Calculated properties

In4AlP4Sb (I-4m2), Ge substituting for P (next to 4 In), 1 in 12
functional: PET-OMat-S (machine-learned potential)
substitution energy: 0.98 eV

HfGeO4 (P-421m), Ga substituting for Ge, 1 in 4
functional: r2SCAN+D3(BJ)-ATM
substitution energy: 1.15 eV

Ba₂Pd₄SnSb₃ (C222), platinum-for-palladium substitution (site 2 of 3), 1/12 substitution
functional: hybrid DFT (HSE06)
substitution energy: 0.06 eV

HfSnS2Se2 (C2/m), P substituting for S (next to 3 Sn), 1 in 8
functional: HSE06+D3(BJ)
remark: doubtful: it includes the strain energy of another functional's geometry
substitution energy: 2.53 eV